First-principles data

GaAs (gallium(III) arsenide), As_Ga-H_i associate, charge 0, spin 1/2, about C3v symmetry, nucleus: Ga with 4 As at 2.45 to 2.46 Å, 6.05 Å from the atom with the most spin, mean of 6 alike; HSE06 hybrid DFT (remark: this charge is never the stable one; the isotropic part lacks core polarization); isotropic hf interaction constant a of ⁶⁹Ga: 35.3 MHz; ⁶⁹Ga anisotropic hyperfine parameter b (A∥ = a + 2b): 1.29 MHz
wurtzite GaN [P63mc], Rh on Ga's site, charge -1, spin 3/2, about C3v symmetry, nucleus: Ga with 4 N at 1.95 to 1.97 Å, 5.16 Å from the atom with the most spin; HSE06 hybrid DFT (remark: the isotropic part lacks core polarization); isotropic hf interaction constant a of ⁶⁹Ga: -1.88 MHz; ⁶⁹Ga anisotropic hyperfine parameter b (A∥ = a + 2b): 0.19 MHz
GaP (gallium(III) phosphide), O_P-Si_Ga associate, charge +1, spin 1/2, about Cs symmetry, nucleus: Ga with 4 P at 2.36 to 2.37 Å, 3.78 Å from the atom with the most spin, mean of 2 alike; DD-PBE0 on HSE06 geometries (remark: this charge is never the stable one; the isotropic part lacks core polarization); isotropic hf interaction constant a of ⁶⁹Ga: 72.8 MHz; ⁶⁹Ga anisotropic hyperfine parameter b (A∥ = a + 2b): 3.55 MHz
monoclinic gallia, Cd_Ga defect, charge 0, spin 1/2, on the Ga site with 6 O at a mean 2.00 Å, about C1 symmetry, nucleus: Ga with 6 O at 1.94 to 2.03 Å, 2.02 Å from the atom with the most spin; PBEsol on HSE06 geometries (remark: the isotropic part lacks core polarization); isotropic hf interaction constant a of ⁶⁹Ga: -35.0 MHz; ⁶⁹Ga anisotropic hyperfine parameter b (A∥ = a + 2b): 0.09 MHz
α-aluminium oxide [R-3c, No. 167], Ga_Al-Ga_Al associate, charge +1, spin 1/2, about C1 symmetry, nucleus: Ga with 6 O at 1.87 to 2.15 Å, part of the defect, 2.15 Å from the atom with the most spin; HSE06 hybrid DFT (remark: the isotropic part lacks core polarization); isotropic hf interaction constant a of ⁶⁹Ga: -17.4 MHz; ⁶⁹Ga anisotropic hyperfine parameter b (A∥ = a + 2b): 0.33 MHz